Simulation summary

Calculations on the reaction 2 CH3SO3* → C2H6SO3* + SO3* at a full inhibitor layer of methanesulfonic acid (bound by MeSO3H → CH3SO3* + ½ H2; 5.6 per nm²) on bare TiN(100) slab (surface cell area 1.78 nm²) with rev-vdW-DF2//r2SCAN+rVV10 (remark: r2SCAN+rVV10 missed its lab check on layers' densities and losses; other bonds change too; the products may lie far above their lowest places) yield a reaction energy to the adsorbed products of 2.00 eV.

With transition-state theory on r2SCAN+rVV10, we obtain for the reaction O-[C3H9Si]* + Cu(hfac)2 → O-Cu(hfac)* + [C3H9Si]hfac (Cu(hfac)2 = bis(hexafluoroacetylacetonato)copper) at a full inhibitor layer of (dimethylamino)trimethylsilane (bound by SiMe3(NMe2) + H* → SiC3H9* + C2H7N; 2.8 per nm²) on amorphous SiO2 with 4.1 OH per nm² (1.45 nm² cell, gas at 10 Pa) (remark: not checked against measurements; crowded by its periodic images; one patch of a glass that a learned potential made; the slab has a lower form; with estimated vibrations) a common logarithm of the net per-site reaction rate in s⁻¹ at 150 °C, competition from other reactions ignored of -23.5, a common logarithm of the net per-site reaction rate in s⁻¹ at 250 °C, competition from other reactions ignored of -19.6 and a common logarithm of the net per-site reaction rate in s⁻¹ at 350 °C, competition from other reactions ignored of -16.9.

Calculations on the reaction HfCp(OMe)3 → Hf(C5H5)(OMe)2* + OMe* (HfCp(OMe)3 = (cyclopentadienyl)trimethoxohafnium) at a full inhibitor layer of butanethiol (bound by BuSH → C4H9S* + ½ H2; 6.1 per nm²), less one molecule per cell, on clean Cu(111) (surface cell area 1.48 nm²) with r2SCAN+rVV10 (remark: not checked against measurements; the inhibitors move aside, over an unknown barrier) yield a transition-state energy relative to the separated reactants of 1.93 eV, an activation barrier from the adsorbed state of 2.76 eV and an increase in TS energy caused by the inhibitor, relative to the uninhibited surface, each at its best site of 2.68 eV.

Calculations on the reaction Ru(cymene)(chd·H)* + H2 → RuH(cymene)(chd·H)* + H* (with that H on an atom that held the fragment) on amorphous HfO2 with 6.7 OH·nm⁻² following the surface reaction O-H* + Ru(cymene)(chd) → O-Ru(cymene)(chd·H)* (surface cell area 1.19 nm²) with ωB97M-V//r2SCAN+rVV10 (remark: not checked against measurements; a lower path may exist; one patch of a glass that a learned potential made) yield an activation barrier from the adsorbed state of 1.98 eV and a transition-state energy relative to the separated reactants of 1.82 eV.

With transition-state theory on rev-vdW-DF2//r2SCAN+rVV10, we obtain for the reaction Hf(NMe2)4 → C8H23HfN4* + H* (by C-H scission; Hf(NMe2)4 = tetrakis(dimethylamido)hafnium) at a full inhibitor layer of 1-hexene (bound by BuCHCH2 → C6H11* + ½ H2; 3.4 per nm²), less one molecule per cell, on clean W(110) (in-plane cell area 1.48 nm², pressure of the gas 10 Pa) (remark: not checked against measurements; with estimated vibrations) a k_B T² d ln k/dT for the reaction from the adsorbed state at 250 °C of 0.77 eV, a log10 of the rate constant from the adsorbed state in s⁻¹ at 250 °C of 1.1, a decadic logarithm of the reverse reaction rate constant, k in s⁻¹, at 250 °C of 6.8 and a decadic logarithm of the reaction probability per incident molecule at 250 °C of -11.5.

With transition-state theory on optB88-vdW//r2SCAN+rVV10, we obtain for bis(cyclopentadienyl)dimethylhafnium adsorbed on a full inhibitor layer of 3-hexyne (bound by hexyne → C6H9* + ½ H2; 3.2 per nm²), less one molecule per cell, on clean Ru(0001) (surface cell area 1.57 nm²) (remark: not checked against measurements; with estimated vibrations) a log10 of the rate constant for non-dissociative desorption in s⁻¹ at 150 °C of 10.4, a log10 of the rate constant for non-dissociative desorption in s⁻¹ at 250 °C of 11.9 and a log10 of the rate constant for non-dissociative desorption in s⁻¹ at 350 °C of 12.8.